Computed values

With r²SCAN+SOC, we obtain for a (100)-oriented Al₃Pt₂Sr₂ surface (C2/m) (slab thickness = 9.7 Å) a density of states within about 0.2 eV of the Fermi level of 0.476 states/eV per atom.
With DFT-r2SCAN, we obtain for the (100) surface of HfFeNiSi2 (I-4m2) (7.4 Å film) a density of states within about 0.2 eV of the Fermi level of 0.596 states/eV per atom, a spin polarisation near the Fermi level of 5.09 % and a largest spin moment on one atom of 2.769 μB.
With v2-sregTM, we obtain for Al₂GeSnSr₃ (Imm2) a density of states within about 0.2 eV of the Fermi level of 0.290 states/eV per atom.
With r²SCAN+SOC, we obtain for a (111)-oriented GaIn₈Pt₃ surface (Pm3̄m) (slab thickness = 11.1 Å) (remark: doubtful) a density of states within about 0.2 eV of the Fermi level of 0.415 states/eV per atom.
Calculations on a (110)-oriented Mg₃Ru₂Y₄ surface (P2/m) (slab thickness = 6.8 Å) with DFT-HSE06 yield a density of states within about 0.2 eV of the Fermi level of 0.570 states/eV per atom.
Calculations on Al₄MoRu (Cmmm) with DFT-PBEsol yield a density of states within about 0.2 eV of the Fermi level of 0.910 states/eV per atom.
With DFT (LDA), we obtain for Fe₄MnNi (Amm2) a density of states within about 0.2 eV of the Fermi level of 1.519 states/eV per atom, a spin polarisation near the Fermi level of 1.73 % and a largest spin moment on one atom of 2.368 μB.
With TM, we obtain for Al₃CoPd₂ (P4/mmm) a density of states within about 0.2 eV of the Fermi level of 0.372 states/eV per atom, a spin polarisation near the Fermi level of 8.71 % and a largest spin moment on one atom of 0.586 μB.